Computed values

Formula & Functional & Adsorption energy of intact H$_2$ (r²SCAN) [eV] \\
\hline
rock-salt lanthanum monophosphide(100) & r2SCAN meta-GGA & -0.09 \\